DFT results

Crystal & Space group & System & Theory & Remark & Result \\
\hline
gas-phase reaction GaMe2(NEt2) → GaHMe2 + EtN=CHMe & - & - & PBE0-D3(BJ) & not checked against measurements & Δ‡H at 298 K (one step) 142.5 kJ mol⁻¹; single-step entropy of activation, ΔS‡, at 298 K and 1 bar -11 J/(mol K) \\
Rh2Al9 & P21/c & - & rev-vdW-DF2 & - & maximum phonon frequency without non-analytical term correction (NAC) 427 cm^-1; zero-point energy 0.041 eV/atom; S_vib at 298 K per mole of formula units 295.0 J/(mol K) \\
amorphous InGaZnO₄ with 6.9 OH/nm² & - & reaction O-W(NtBu)2(NMe2)* + H2O → O-W(NtBu)2(OH)* + HNMe2 (co-reactant's ligand exchange; following O-H* + W(NtBu)2(NMe2)2 → O-W(NtBu)2(NMe2)* + HNMe2; the grafted W is bonded to one O and one OH of the surface), surface supercell of 1.16 nm² & HSE06-D3(BJ)//r2SCAN+rVV10 & not checked against measurements; one patch of a glass that a learned potential made & E_ads of the unreacted molecule (negative = bound) -0.92 eV; energy of reaction between isolated reactants and isolated products -0.41 eV; E(separated products, best site found) − E(separated reactants) -0.54 eV; energy change from separated reactants to products still adsorbed on the surface -0.27 eV; E_des of the gaseous product -0.14 eV \\
Si–C bond cleavage by aqueous F⁻ in the low-k organosilicate cluster model SiF₃-CH₃ & - & no further explicit waters, etchant at 1 mol/L, associative path & B3LYP-D4/C-PCM & this method missed its lab check; rough, as its top isn't a saddle; B3LYP-D4 and ωB97M-V disagree, so the saddle may be misplaced; with so few waters the separated reactants lie too high, so the etchant seems too reactive & rise in G at 25 °C evaluated between the same two points as the ωB97M-V barrier 294.6 kJ mol⁻¹ \\
α-cristobalite SiO₂(101) with an F coverage of 4.9 nm⁻² & - & ligand transfer F* + SiCl4 → Cl* + SiFCl3, which hands Cl to a top Si atom (originally bonded to 3 O and 1 F), cell area 1.63 nm² & r2SCAN+rVV10 & - & zero-point energy correction to the activation barrier, relative to the adsorbed state -0.02 eV; zero-point energy correction to the transition-state energy, relative to the separated reactants -0.01 eV; zero-point energy contribution to the adsorption energy prior to reaction 0.01 eV; difference in zero-point vibrational energy between the separated products and the separated reactants 0.00 eV \\
SrF₂(111) & - & ligand transfer F* + Si(CH3)4 → CH3* + SiF(CH3)3, which hands CH3 to a top Sr atom (originally bonded to 7 F), cell area 1.29 nm² & r2SCAN+rVV10 & - & zero-point energy correction to the activation barrier, relative to the adsorbed state -0.07 eV; zero-point energy correction to the transition-state energy, relative to the separated reactants -0.06 eV; zero-point energy contribution to the adsorption energy prior to reaction 0.01 eV; difference in zero-point vibrational energy between the separated products and the separated reactants -0.07 eV \\
amorphous In-Ga-Zn-O (In:Ga:Zn = 2:1:2) & - & In atom (bonded to 5 O at 2.04 to 2.40 Å), pristine, quenched model 4 & r2SCAN with semicore states & such values missed their lab check, which had only other elements; a learned potential made the glass & ¹¹⁵In nuclear quadrupole coupling constant (C_Q) 275 MHz \\
6-atom Rh cluster on TiN(111) terminated by a complete O layer at the positions of the next N layer & - & unreacted on the surface & PBEsol & the same calculation in r2SCAN+rVV10 missed its lab check; rests on an intact structure that is metastable against reacting with the surface; the program warned about an electronic state; its magnetic state differs between methods; an idealized termination & energy of the heaped or upright form less the flat-lying form -2.03 eV \\
C at a subsurface interstitial site of Ru(10-10) & - & 1.4 C atoms/nm², lowest-energy site 2.15–4.3 Å below the surface & rev-vdW-DF2 & - & height of C relative to the top atomic plane of the clean surface -3.77 Å; distance from the carbon atom to its nearest ruthenium neighbor 1.99 Å; Bader charge on C -0.78 e \\
the reaction Ta((CH3)3CNH)N* → TaN* + (CH3)3CNH* on N-terminated ε-TaN(10-11) & - & - & harmonic transition-state theory on r2SCAN+rVV10//rev-vdW-DF2 & the same calculation in rev-vdW-DF2 missed its lab check on barriers; an earlier saddle may be higher & log10 of the rate constant of the forward reaction in s⁻¹ at 200 °C 5.0; log10 of the rate constant of the forward reaction in s⁻¹ at 300 °C 6.5; log10 of the rate constant of the forward reaction in s⁻¹ at 400 °C 7.5; log10(k_rev/s⁻¹) at 300 °C, per site at unit coverages 6.4 \\
amorphous Ga-Zn-O with Ga:Zn = 2:1 & - & Ga atom (bonded to 5 O; 3.28 Å from the defect) at an O vacancy holding two H (charge 0; as two H on metals; the missing O was bonded to 3 Ga; nearest metals Ga at 1.9 Å, Ga at 2.0 Å, Ga at 2.4 Å, Ga at 3.3 Å and Ga at 3.4 Å) & LAK on r2SCAN geometries & such values missed their lab check; a learned potential made the glass & C_Q(⁷¹Ga) -17.2 MHz \\
gaseous CrH⁺ & - & quintet, cation of: chromium monohydride & ωB97X-D3(BJ) & - & interatomic distance d(Cr-H) 1.596 Å \\
hydrogen interstitial (H_i) in a-In-Ga-Zn-O with In:Ga:Zn = 1:1:2 & - & sample #7 (162 atoms), Fermi level at the CBM, relative to ½H₂ & r2SCAN & a learned potential made the glass; not checked against measurements & ΔEf(q = -1) at the lowest-energy site, with q = -1 limited to the hydride 0.74 eV \\
Cu & No. 225 & C–C interstitial–interstitial complex, 108-site supercell, pair separation 3.79 Å, 1 common host neighbor, each C coordinated by 6 Cu & PBEsol on rescaled r2SCAN geometries & not checked against measurements & pair binding energy (positive when binding is favorable) 0.119 eV \\
pristine Ru(0001) vs. AlN(0001) (top Al layer capped with 75% NH₂ and 25% NH₃) & - & initial uptake of tricarbonyl(trimethylenemethane)ruthenium after the inhibitor butanal (100 Pa; a full layer wherever it stays), precursor pressure at the surface 10 Pa & transition-state theory on rev-vdW-DF2//r2SCAN+rVV10 (no better than guessing on published processes) & this method missed its lab check on sticking probabilities; first steps on ideal surfaces, not a film's selectivity; this approach missed its lab check on selectivity; uptake on AlN is rough; uptake on Ru(0001) may be too high & log10 uptake rate on Ru(0001) minus log10 uptake rate on AlN at 150 °C 7.8; log10 uptake rate on Ru(0001) minus log10 uptake rate on AlN at 250 °C 6.0; log10 uptake rate on Ru(0001) minus log10 uptake rate on AlN at 350 °C 4.8 \\
polar orthorhombic (Pca21) HfO₂ with Sn on 18.8% of the cation sites & - & no applied stress, one SQS realization with cell contents Hf₂₆Sn₆O₆₄ & LDA & not checked against measurements & calculated bandgap (counting any defect levels) 3.43 eV \\